Simulation summary

| crystal | symmetry | theory | result |
|---|---|---|---|
| diamond cubic Si | Fd-3m | HSE06 (partly with r²SCAN force constants) | phonon cutoff frequency 15.9 THz; direction-averaged v<sub>ST</sub> 5.05 km/s; direction-averaged v<sub>FT</sub> 5.59 km/s; directionally averaged longitudinal sound velocity 9.10 km/s |
| zinc blende gallium phosphide | No. 216 | HSE06 (partly with r²SCAN force constants) | phonon cutoff frequency 12.3 THz; direction-averaged v<sub>ST</sub> 3.57 km/s; direction-averaged v<sub>FT</sub> 4.04 km/s; directionally averaged longitudinal sound velocity 6.44 km/s |
| wurtzite zinc oxide | No. 186 | HSE06 (partly with r²SCAN force constants) | phonon cutoff frequency 17.5 THz; directionally averaged longitudinal sound velocity 6.08 km/s |
| zinc-blende BP | F-43m | r2SCAN | phonon cutoff frequency 24.7 THz; direction-averaged v<sub>ST</sub> 7.23 km/s; direction-averaged v<sub>FT</sub> 7.86 km/s; directionally averaged longitudinal sound velocity 11.7 km/s |